First-principles data

r²SCAN predicts that RuSm6O12 (R-3) has a formation energy of -3.18 eV/atom. r²SCAN gives Al4IrLaSi2 (P4/mmm) a colour CIELAB (L*) of 78, a colour CIELAB (a*) of 0.00, a colour CIELAB (b*) of 4 and a colour CIELAB (C*) of 4.